Computed values

SCAN run on HfV2WO10 (P4), at 10 GPa finished: computed electronic band gap = 1.1 eV
PET-OMat-S (machine-learned potential) run on YRhP (I41md) finished: E_f = -1.3 eV atom⁻¹
r2SCAN meta-GGA run on In2BiSe (R-3m), using the In2BiTe cell parameters finished: near-Fermi-level density of states (DOS, window half-width ≈ 0.2 eV) = 0.412 states/eV per atom, mean magnitude of the group velocity on the Fermi surface = 8.440 10⁵ m/s, Hill-averaged shear modulus G_H = 10.94 GPa, Young's modulus (Voigt–Reuss–Hill average) = 29.51 GPa, elastic modulus C11 = 44.27 GPa, elastic modulus C12 = 29.01 GPa
r2SCAN meta-GGA run on PdAs2O6 (P-31m), -0.5% biaxial strain in the (10-10) plane finished: average volume per atom = 10 Å^3/atom
r2SCAN meta-GGA run on CdFeRh4Al2 (P4/mmm) finished: average volume per atom = 14 Å^3/atom
r2SCAN meta-GGA run on Ti2InN (P63/mmc), -1.5% (0001) biaxial strain finished: near-Fermi-level density of states (DOS, window half-width ≈ 0.2 eV) = 0.455 states/eV per atom, strain energy = 5.752 meV atom⁻¹, avg. in-plane stress (+ = tension) = -4.563 GPa
HSE06 hybrid DFT run on ordered In0.375Ga0.125Al0.5Sb0.125As0.875 (Pm), +1.2% (100) biaxial strain finished: average volume per atom = 26 Å^3/atom
GGA-PBEsol run on ordered Ba0.5Sr0.5TiO3 (Cm) finished: average volume per atom = 12 Å^3/atom
HSE06 hybrid DFT run on PbZnTe2 (P3m1), on the lattice of HgZnTe2 finished: computed electronic band gap = 0.4 eV
HSE06 hybrid DFT run on Ti5Pt3Ni2Ge5 (C2), pressurized to 10 GPa finished: computed direct band gap = 1.306 eV
HSE06+BSE run on BaGeAs2O8 (C2/m), +1.6% biaxial strain in the (001) plane finished: E_B of the lowest-lying direct exciton = 0.757 eV, spectral position of the lowest-energy bright exciton = 4.158 eV, reflectivity at 589 nm = 9.379 %, index of refraction at 589 nm = 1.883
HSE06 hybrid DFT run on CrOCl, 2D sheet, +1% in-plane uniaxial strain perpendicular to the shortest lattice vector, other dimensions fixed finished: magnetization M = 1.0 Bohr magnetons per atom
vdW-DF-cx run on CuSO4 (C2/c) (remark: doubtful: it includes the strain energy of another functional's geometry) finished: E_f = -1.1 eV atom⁻¹; vs measured: CuSO4 (chalcocyanite, Pnma): formation enthalpy = -184.36 kcal/mol
GGA-PBEsol run on Cu10AlPt (P-62m), using the Cu10AlIn cell parameters finished: near-Fermi-level density of states (DOS, window half-width ≈ 0.4 eV) = 0.370 states/eV per atom
PBEsol+SOC run on Cd4La3YPd8 (R-3m) finished: near-Fermi-level density of states (DOS, window half-width ≈ 0.4 eV) = 0.486 states/eV per atom
DFT-LDA run on InSnCu2 (P-3m1), P-3m1 ordering, 25% unlike pairs finished: average volume per atom = 18 Å^3/atom
SCAN run on Tl3ClBr2 (P-3m1) finished: E_f = -1.0 eV atom⁻¹
r2SCAN meta-GGA run on Cu2BiBSe4 (Ama2) finished: theoretical density = 6.234 g/cm^3, mean nearest-neighbour (NN) spacing = 2.265 angstrom, a-axis length = 7.548 angstrom, lattice parameter b = 9.115 angstrom, unit-cell parameter c = 10.26 angstrom, mean distance between the bismuth site and the 4 closest atoms = 2.822 angstrom
GGA-PBEsol run on Ce2Pt4ZnSn3 (P-4m2), -0.75% (110) biaxial strain finished: highest spin magnetic moment among all atomic sites = 0.688 μ_B, strain energy = 0.351 meV atom⁻¹, avg. in-plane stress (+ = tension) = -0.318 GPa, near-Fermi-level density of states (DOS, window half-width ≈ 0.2 eV) = 2.211 states/eV per atom, spin polarisation near the Fermi level = 68.21 %
evGW@r2SCAN run on SnTeS4 (P2/m) finished: computed electronic band gap = 1.4 eV
HLE17 run on ZrP2O6H2 (P-3m1) finished: computed electronic band gap = 4.7 eV
GGA-PBEsol run on Zr8NiPdGa2 (P422) (remark: without LO-TO splitting) finished: highest optical phonon frequency at Γ = 237 1/cm
DFT-LDA run on CuRuFeAl (F-43m) finished: E_f = 0.0 eV atom⁻¹
r2SCAN meta-GGA run on rutile IrO2, +2.25% [100]/[001] shear strain finished: near-Fermi-level density of states (DOS, window half-width ≈ 0.2 eV) = 0.474 states/eV per atom, strain energy = 1.952 meV atom⁻¹, shear stress component = 2.622 GPa
WC run on Ti8Mn3Ag (P4/mmm) finished: near-Fermi-level density of states (DOS, window half-width ≈ 0.4 eV) = 1.234 states/eV per atom
HSE06 hybrid DFT run on Pb2SnSeTe2 (Immm) finished: computed electronic band gap = 0.5 eV
GGA-PBEsol run on Ru8Ni (I4/mmm) finished: theoretical density = 12.23 g/cm^3, mean nearest-neighbour (NN) spacing = 2.638 angstrom, a-axis length = 7.939 angstrom, unit-cell parameter c = 3.735 angstrom, mean distance between the ruthenium site and the 12 closest atoms = 2.644 angstrom
PBEsol+DMFT run on Mo2GaC (P-6m2), +1.5% [1-100]/[11-20] shear strain finished: largest lasting magnetic moment of any d shell in the paramagnetic regime = 0.140 μ_B, max. d-shell μ_inst = 1.752 μ_B, quasiparticle mass enhancement factor m*/m_b = 1.134
PET-OMAD-S (machine-learned potential) run on TiNb4 (C2/m) finished: E_f = 0.0 eV atom⁻¹
GGA-PBEsol run on Al2OTe2 (Imm2) finished: hole effective mass m_h* harmonically averaged over directions = 1.133 m_0, Hill-averaged shear modulus G_H = 13.64 GPa, Young's modulus (Voigt–Reuss–Hill average) = 32.04 GPa, Poisson's ratio (Voigt–Reuss–Hill average) = 0.174, isotropic aggregate V_P = 2.970 km/s
HSE06 hybrid DFT run on Ba4CoAu (C2/m) finished: average volume per atom = 46 Å^3/atom
r2SCAN meta-GGA run on ordered Mg0.25Hg0.25Zn0.5Te0.25Se0.75 (Cm), -1.5% (001) biaxial strain finished: hole effective mass m_h* harmonically averaged over directions = 0.280 m_0, strain energy = 2.272 meV atom⁻¹, avg. in-plane stress (+ = tension) = -0.883 GPa